DFT results

Q: What does r2SCAN+rVV10 give for SnTiSe₄ in P3m1 (+2.25% uniaxial strain parallel to [0001])?
A: The average volume per atom is 25.1 Å3/atom.

Task: estimate the rigid-ion Morse (force field) result for ordered Mg₀.₅Zn₀.₅O in P4/mmm.
Answer: average volume per atom 9.3 Å3/atom